Computed values

## platinum dialuminide (space group Fm-3m), N_i diffusion, N2 pressure of 1 bar, dilute limit assumed, compound phases excluded
PBEsol + harmonic transition-state theory on rescaled r2SCAN geometries and vibrations results
remark: not checked against measurements; a lower, broken-up form of the interstitial isn't counted
log₁₀[Φ/(atoms m⁻¹ s⁻¹)] at 100 °C: -3.1
log₁₀[Φ/(atoms m⁻¹ s⁻¹)] at 400 °C: 6.4
log₁₀[Φ/(atoms m⁻¹ s⁻¹)] at 800 °C: 11.0

## diamond cubic Si (space group Fd-3m), As on Si's site next to a vacancy of Si, charge 0, spin 1/2, about Cs symmetry, nucleus: Si with 4 Si at 2.36 Å, 5.91 Å from the atom with the most spin
PBEsol on HSE06 geometries results
remark: the isotropic part lacks core polarization
Si-29 contact hyperfine constant: -13.8 MHz
²⁹Si dipolar hyperfine coupling T (A∥ = a_iso + 2T): -1.77 MHz

## ferroelectric orthorhombic (Pca2_1) Hf0.5Zr0.5O2(111) sandwiched between short-circuited Rh(111) electrodes, 6 cation planes thick, ordered alloy, fcc Rh strained to fit the film, abrupt single-domain model, polarization counted from cubic fluorite, polarized from bottom to top, with one O vacancy just under cation plane 2 from the bottom (by its place in the cubic fluorite), on a site that is fourfold in the bulk, one per 45 Å², neutral cell
LDA on r2SCAN+rVV10 geometries results
remark: not checked against measurements; the defect is spread over several sites
energy of vacancy formation (uncorrected, O2 reservoir at 0 K): 4.84 eV

## an adlayer of NH2 on Co/Si-terminated CoSi(100), 1.17 nm² cell
rev-vdW-DF2 results
remark: the surface itself rearranges; at best metastable in rev-vdW-DF2; a forced packing, past saturation
work function at a coverage of 16.2 per nm²: 2.66 eV
average QTAIM (Bader) charge per adsorbate at 16.2 nm⁻²: -0.62 e